Calculated properties

formula & symmetry & system & theory & remark & result \\
\hline
Ga$_{4}$SiO$_{8}$ & C2/m & interstitial H ($\mathrm{H_{i}}$), at the chemical potential limit most favorable to the defect & r²SCAN with HSE06 band edges & further charges may be stable & formation energy with Fermi level at valence band top (charge +1) -1.71 eV; formation energy with Fermi level at valence band top (charge -1) 5.45 eV \\
rhombohedral barium bismuth oxide & - & - & r2SCAN & - & nearest neighbours (Bi–O) 2.13 Å; nearest neighbours (Ba–O) 2.73 Å \\